Computed values

crystal  space group  case  theory  result  experiment
B3 BeTe  -  -  DFT (r2SCAN)  net magnetic moment μ 0.00 μB per atom  -
LaMo3O6  P-1  temperature: 300  DFT (r2SCAN)  lattice thermal conductivity along the most conductive direction at 300 K (BTE, r2SCAN) 12.91 W/(m K); isotopically pure average lattice thermal conductivity at 300 K (r2SCAN, BTE) 11.24 W/(m K); fractional four-phonon contribution to the inverse lifetime of heat-carrying phonons at 300 K from Boltzmann transport theory at the r2SCAN level 2.0 %; phonon MFP at 50% of cumulative κL at 300 K from the Boltzmann transport equation with r2SCAN 51.7 nm; phononic thermal conductivity κph parallel to the crystallographic a axis at 300 K from the BTE at the r2SCAN level 12.83 W/(m K); κph(300 K) parallel to b from the Peierls–Boltzmann equation at the r²SCAN level 12.81 W/(m K)  -
IrNa2O6Ta  P2_1/c  -  DFT (r2SCAN)  density ρ 7.56 g/cm3; energy above the convex hull of competing phases 27 meV/atom; cohesive energy of the solid 5.44 eV/atom; density of states at the Fermi level 0.21 per eV per atom  -
GeSi3  Pna21  -  DFT (r2SCAN)  density ρ 3.14 g/cm3; energy above the convex hull of competing phases 20 meV/atom; cohesive energy of the solid 4.45 eV/atom  -
Rb2BaGeTe4  I-42m  -  r2SCAN+rVV10  formation energy per atom -1.07 eV/atom  -
K4S3Te3  P1  -  a fit to the RPA's screening (on r2SCAN's bands)  screening wavenumber 1.13 Å⁻¹  -
Al12CuTb4  Im-3m  -  DFT (r2SCAN)  r2SCAN-calculated λ × mean-squared phonon energy 180 meV²; α²F-weighted log-average phonon energy from r2SCAN 20.8 meV  -
BaMg2BiSb  Pnma  (102) surface  DFT (r2SCAN)  E_vac − E_VBM 2.66 eV  -
MgRhTe  F-43m  spin-orbit: if heavy  the Boltzmann equation for a metal (r2SCAN, scaled by Ziman's formula, with PBEsol's spin-orbit correction)  electrical resistivity due to phonon scattering at 77 K in the Ziman approximation, using r2SCAN with any correction for spin-orbit interaction 4.25 μΩ·cm  -
Y5ZrN4F4  R-3m  -  r2SCAN+D4  density ρ 5.78 g/cm3; energy above the convex hull of competing phases 63 meV/atom; density of states at the Fermi level 0.18 per eV per atom  -
V13O16  Fmm2  -  SCAN  volume per atom 9.9 Å3/atom  -
C2Ga5GeTa10  Amm2  -  DFT (r2SCAN)  density ρ 13.80 g/cm3; energy above the convex hull of competing phases -2 meV/atom; cohesive energy of the solid 6.75 eV/atom; density of states at the Fermi level 0.30 per eV per atom  -
GaSbTe  Pnma  temperature: 600, bands: hse06, carriers: electrons, doping: 19  strained cells' levels (r2SCAN, without spin-orbit coupling)  electron deformation potential 3.7 eV  -
3R-WS2  R3m  -  r2SCAN+D4  exfoliation energy per unit area 20.3 meV/Å²  -
S2SeSrZr  Pnma  start: r²SCAN  GW (G0W0@r2SCAN)  theoretical energy gap 2.00 eV  -
CaGeN2  Pca21  -  hybrid DFT (HSE06)  theoretical energy gap 3.85 eV  -
I4K2O11  P1  -  hybrid DFT (HSE06)  volume per atom 19.4 Å3/atom  -
spinel Al2CdS4  Fd-3m  -  r2SCAN+rVV10  net magnetic moment μ 0.00 μB per atom  -
Sr2HgTaO6  P-1  (-112) surface  r2SCAN+D3  workfunction 5.52 eV  -
Tc7Ni  Pmmn  no spin  DFT (r2SCAN)  density ρ 11.27 g/cm3; density of states at the Fermi level 0.788 per eV per atom  -
BaSr2Ta2Si2N8  Pca21  -  DFT (r2SCAN)  bulk modulus B0 93 GPa  -
Ca3Gd4NaNbO28Ta4Ti3  P1  -  r2SCAN with the gap of HSE06, with independent particles  film extinction coefficient at 193 nm 1.16; film refractive index at 193 nm 2.35  -
BiNa2SbSe4  C2  -  DFT (r2SCAN)  εs 39.3  -
Cl2Pd  Pnnm  -  DFT (r2SCAN)  density ρ 3.77 g/cm3; energy above the convex hull of competing phases 38 meV/atom; cohesive energy of the solid 2.86 eV/atom  density = 4 g/cm³ (orthorhombic, 291 K); Cl2Pd (phase not stated): cohesive energy = 2.83 eV per atom (heats of formation)